Calculated properties

At the r2SCAN+SOC level, Cu2PbBaTe4 [Imma, No. 74] shows a calculated band-gap energy of 0.00 eV.
According to HISS+SOC, the (100) surface of tetragonal zircon BiVO4 [I41/amd] (7.3 Å film) has a calculated band-gap energy of 4.65 eV.
According to v2-sregTM, Pd3PtMg2 [Cmmm, No. 65] has a calculated band-gap energy of 0.00 eV.
At the DFT (LDA) level, a (100)-oriented surface of SnKH [Ama2, No. 40] (film thickness 11.7 Å) shows a calculated band-gap energy of 0.23 eV.
At the r2SCAN+rVV10 level, the (010) surface of orthorhombic NiGe [Pnma] (3.4 Å film) shows a calculated band-gap energy of 0.00 eV.
According to DFT-r2SCAN, a (11-20)-oriented surface of NiRuWSi3 [R3m, No. 160] (film thickness 5.8 Å) has a calculated band-gap energy of 0.00 eV.
At the DFT-HSE06 level, a (001)-oriented surface of Cu2Ac2O5 [C2/m, No. 12] (film thickness 9.8 Å) shows a calculated band-gap energy of 0.00 eV.
According to DFT-HSE06, YLa4Se5 [I4/m, No. 87] has a calculated band-gap energy of 0.00 eV.
According to HSEsol, LaNa2SbTe4 [P2/m, No. 10] has a calculated band-gap energy of 1.28 eV.
At the DFT-HSE06 level, BiPbAsO5 [P-1, No. 2] shows a calculated band-gap energy of 4.29 eV.
According to DFT-HSE06, AuNaKAsO4 [I-4, No. 82] has a calculated band-gap energy of 1.86 eV.
According to BEEF-vdW, a (110)-oriented slab of ZnIrScY (thickness ≈ 10 Å) has a calculated band-gap energy of 0.00 eV.
At the DFT (LDA) level, InMo4GeC2 [P-6m2, No. 187] shows a calculated band-gap energy of 0.00 eV.
According to GW (G₀W₀@r2SCAN), Ti2CaSrO6 [I-42m, No. 121] has a calculated band-gap energy of 3.77 eV.
At the HSE06+D3 level, a freestanding sheet of MgS2C2O6F6 [R-3, No. 148] (2 ML) shows a calculated band-gap energy of 8.84 eV.
At the DFT (LDA) level, the (100) surface of Ba3Al4 [Immm] (11.4 Å film) shows a calculated band-gap energy of 0.00 eV.
At the HISS level, a (100)-oriented surface of Co3Ta [I4/mmm, No. 139] (film thickness 3.6 Å) shows a calculated band-gap energy of 0.00 eV.
According to HISS, Cu10Ni3Co [C2, No. 5] has a calculated band-gap energy of 0.00 eV.
According to r2SCAN+SOC, a (001)-oriented surface of CsF2 [I4/mmm, No. 139] (film thickness 10.7 Å) has a calculated band-gap energy of 0.00 eV.
According to rMS-RPBEl, V3AgS6 [R-3] has a calculated band-gap energy of 0.00 eV.
At the DFT-PBEsol level, a (10-11)-oriented surface of Al2PrSi2 [P-3m1, No. 164] (film thickness 12.7 Å) shows a calculated band-gap energy of 0.00 eV.
At the PBE0 level, AgCuSc2Sr2Te6 [Amm2, No. 38] shows a calculated band-gap energy of 1.66 eV.
At the HSEsol level, Zr4N5 [C2/m, No. 12] shows a calculated band-gap energy of 0.00 eV.
At the DFT-r2SCAN level, a (110)-oriented surface of Fe5Cr4 [I4/mmm, No. 139] (film thickness 11.8 Å) shows a calculated band-gap energy of 0.00 eV.
According to DFT-HSE06, Al5Co4Ir [Cmmm, No. 65] has a calculated band-gap energy of 0.00 eV.
At the DFT-HSE06 level, a (100)-oriented surface of Hg3BeS4 [I-42m, No. 121] (film thickness 11.2 Å) shows a calculated band-gap energy of 1.67 eV.
At the DFT-HSE06 level, hexagonal HfB2 shows a calculated band-gap energy of 0.00 eV. As measured, it has a band gap of 0 eV (a metal, no gap).
According to DFT-HSE06, the (101) surface of Ir2Co [I4/mmm] (10.3 Å film) has a calculated band-gap energy of 0.00 eV.
At the DFT-HSE06 level, the (100) surface of Cs2NiBr5 [I4mm] (18.8 Å film) shows a calculated band-gap energy of 0.97 eV.
According to GFN1-xTB (tight binding), Ti2Zr2SeS7 [Cm, No. 8] has a calculated band-gap energy of 0.21 eV.
According to optPBE-vdW, a (11-20)-oriented surface of TlMgO6I [P312, No. 149] (film thickness 7.8 Å) has a calculated band-gap energy of 0.57 eV.
At the HSEsol level, a (001)-oriented surface of BiF2Cl [Cmcm, No. 63] (film thickness 7.2 Å) shows a calculated band-gap energy of 4.48 eV.